Computed values

Compound, Theory, Remark, Result
WN(0001) [P-6m2]/Sn(101) [I41/amd], r2SCAN+rVV10, -, separation work 3.34 J m-2; shortest film–substrate distance 2.82 Å; work function of WN minus that of Sn 1.09 eV
ZrH2(112) [I4/mmm]/CdS(110) [F-43m], r2SCAN+rVV10, this method failed a lab check: work of separation, separation work 1.45 J m-2
PtGe(011) [Pnma]/SnO2(101) [P42/mnm], r2SCAN+rVV10, this method failed a lab check: work of separation, separation work 1.27 J m-2
CoAl(110)/Mg-terminated MgB2(0001) (aluminium diboride type), r2SCAN+rVV10, -, ideal work of separation (W_sep) 2.96 J m-2; work of adhesion Wad (at most 2γ_metal) 2.96 J m-2; Young's contact angle 84 °; interfacial separation 2.36 Å